DFT results

With HSE06@PBE, we obtain for ZnCl2 (R-3m) a calculated smallest direct gap of 5.785 eV.
Calculations on Ta3W3N4 (#99) with DFT (PBEsol) yield a formation energy of -0.81 eV/atom.
With DFT (PBEsol), we obtain for InGa5N4As2 (#8) (under uniaxial strain of +3% in the [010] direction) a volume of 15.4 Å³/atom.
With r2SCAN meta-GGA, we obtain for Zr5C3Si2 (#166) (remark: doubtful: the average over energy may be far from the value at the Fermi level itself, and can even change the other way) a density of states within about 0.2 eV of the Fermi level of 0.306 states/eV per atom.
With GW (G0W0 from PBE), we obtain for Ge2BiInS5 (#156) a calculated band gap of 0.96 eV.
Calculations on In5GaN6 (P31m) with DFT (PBEsol) yield a shear modulus (Hill average) of 59.90 GPa, a Young's modulus (Hill average) of 157.6 GPa, an elastic constant C11 of 229.3 GPa, an elastic constant C12 of 109.9 GPa, an elastic constant C13 of 90.83 GPa and an elastic constant C33 of 242.2 GPa.
With r2SCAN meta-GGA, we obtain for monoclinic Ag3VO4 ((001) biaxial strain, ε = -1.5%) a longest distance from O to its first shell of neighbours of 1.734 Å and a strain normal to the (001) plane of 1.727 %.
With DFT (PBEsol), we obtain for TiMoN2 (#164) (remark: without LO-TO splitting) a highest zone-center phonon frequency of 623 cm-1.
With DFT (PBE), we obtain for Ni2InSb (#225) (P = 4 GPa) a volume of 16.0 Å³/atom.
Calculations on Ga2AlAs2P (#119) with DFT (PBE) yield a mean electron effective mass of 0.07 m_e.
With SevenNet-0 (machine-learned potential), we obtain for InGaSe2 (#23) a volume of 26.9 Å³/atom.
Calculations on a sheet of BN (ε_xx = +2.4%, other strain components zero, x ∥ shortest lattice vector) with r2SCAN meta-GGA (remark: without LO-TO splitting) yield a highest zone-center phonon frequency of 1323 cm-1.
Calculations on NbSbBr (#156) ((0001) biaxial strain, ε = +0.5%) with vdW-DF-cx yield a volume of 24.0 Å³/atom.
Calculations on Li2CaSi (#123) (ordered P4/mmm structure with 33% unlike-atom pairs) with DFT (PBE) yield an energy relative to the Fm-3m order of 320.7 meV/atom.
With revPBE, we obtain for a sheet of GeS (biaxial in-plane strain ε = -1.2%) an electron affinity of 3.21 eV.
Calculations on NaAsSeTe (#160) with PET-MAD-S 1.6 (machine-learned potential) yield a formation energy of -0.50 eV/atom.